Task: estimate the r2SCAN result for monoclinic HfFe₃As₄ [Pm].
Answer: volumetric mass density 8.15 g/cc, energy above the convex hull of competing phases 90 meV/atom, cohesive energy (E_coh) 4.26 eV/atom and D(EF) 0.47 per eV per atom

Q: What does r²SCAN+U give for rhombohedral NiMnAl₂O₆ [R3]?
A: The volumetric mass density is 4.87 g/cc and the energy above the convex hull of competing phases is 53 meV/atom.

Task: estimate the r2SCAN result for monoclinic Mg₄Hf₄V₃N₁₁ [C2/m].
Answer: volumetric mass density 8.07 g/cc, energy above the convex hull of competing phases 68 meV/atom, cohesive energy (E_coh) 6.02 eV/atom and D(EF) 0.08 per eV per atom

Q: What does r²SCAN+rVV10 give for PtF3 [P-1]?
A: The volumetric mass density is 7.70 g/cc and the cohesive energy (E_coh) is 3.51 eV/atom.

Q: What does r²SCAN+rVV10 give for rhombohedral ScNiZn₃Bi₄ [R3m]?
A: The volumetric mass density is 7.92 g/cc, the energy above the convex hull of competing phases is 280 meV/atom, the cohesive energy (E_coh) is 2.71 eV/atom and the D(EF) is 0.48 per eV per atom.

Task: estimate the r²SCAN+rVV10 result for cubic CsEu₂F₇ [Fd3̄m].
Answer: volumetric mass density 5.39 g/cc, energy above the convex hull of competing phases 18 meV/atom and cohesive energy (E_coh) 5.02 eV/atom

Task: estimate the r2SCAN result for tetragonal Zr₄TaN₄ [I4/m].
Answer: volumetric mass density 8.58 g/cc, energy above the convex hull of competing phases 73 meV/atom, cohesive energy (E_coh) 7.21 eV/atom and D(EF) 0.28 per eV per atom

Task: estimate the r2SCAN result for tetragonal TiGe₃ [I4/mmm].
Answer: volumetric mass density 6.01 g/cc, energy above the convex hull of competing phases 208 meV/atom, cohesive energy (E_coh) 4.20 eV/atom and D(EF) 0.52 per eV per atom

Task: estimate the r2SCAN result for triclinic Sc₃Sn₄B [P1̄].
Answer: volumetric mass density 6.19 g/cc, energy above the convex hull of competing phases 113 meV/atom, cohesive energy (E_coh) 4.41 eV/atom and D(EF) 0.66 per eV per atom

Task: estimate the r²SCAN+U+rVV10 result for AgFeO(SeO3) [P-1].
Answer: volumetric mass density 5.19 g/cc

Task: estimate the r²SCAN+rVV10 result for monoclinic Pb₃Se₄ [C2].
Answer: volumetric mass density 7.66 g/cc, energy above the convex hull of competing phases 46 meV/atom and cohesive energy (E_coh) 3.40 eV/atom

Task: estimate the r²SCAN+U result for monoclinic SrLa₂MnO₆ [P2₁/c].
Answer: volumetric mass density 6.26 g/cc and energy above the convex hull of competing phases 45 meV/atom